Computed values

r2SCAN predicts that Pt5 Rh6 Ta1 in Cmmm has an absorptive part of the interband relative permittivity at 0.5 eV of 184, an absorptive part of the interband relative permittivity at 0.75 eV of 96, an absorptive part of the interband relative permittivity at 1 eV of 65, an absorptive part of the interband relative permittivity at 1.25 eV of 51, an absorptive part of the interband relative permittivity at 1.5 eV of 39 and an absorptive part of the interband relative permittivity at 2 eV of 27.

r2SCAN predicts that Hf1 Mn1 N2 in I41/amd has an on-site magnetic moment m_Mn of 3.87 μB and an on-site magnetic moment m_N of 0.11 μB.

r2SCAN gives Hf6PtSe2 in P-62m an elastic constant C11 of 216 GPa, an elastic constant C12 of 93.9 GPa, an elastic constant C13 of 110 GPa, an elastic constant C33 of 206 GPa and an elastic constant C44 of 71.8 GPa.

r²SCAN+rVV10 gives Ga2SnBi in P21/m a partial DOS of Ga 4s states at EF per eV and Ga atom of 0.088, a partial DOS of Ga 4p states at EF per eV and Ga atom of 0.26, a partial DOS of Sn 5s states at EF per eV and Sn atom of 0.080, a partial DOS of Sn 5p states at EF per eV and Sn atom of 0.39, a partial DOS of Bi 6s states at EF per eV and Bi atom of 0.045 and a partial DOS of Bi 6p states at EF per eV and Bi atom of 0.44.

r2SCAN predicts that Ga6 Ni6 Zr1 in Immm (remark: metallic, and in good metals electrons carry most of the heat) has a B/G of 2.05, a P-wave velocity VP of 5.63 km/s, a vt of 3.06 km/s, an average sound velocity of 3.42 km/s, a TD of 432 K and a κL,min of 1.2 W/mK.

r2SCAN predicts that V7 W6 in R-3m has a formation energy per atom of 0.0 eV per atom.

r2SCAN predicts that Ti2TaSn in Cmcm (remark: metallic, and in good metals electrons carry most of the heat) has an electronic thermal conductivity LσT at 300 K (Wiedemann–Franz) of 12 W/mK, a B/G of 2.25, a P-wave velocity VP of 5.01 km/s, a vt of 2.65 km/s, an average sound velocity of 2.96 km/s, a TD of 337 K and a κL,min of 0.84 W/mK.

r²SCAN+rVV10 gives Ba1 Ca1 Zn1 in P4/nmm an absorptive part of the interband relative permittivity at 3 eV of 4.7 and an absorptive part of the interband relative permittivity at 5 eV of 3.0.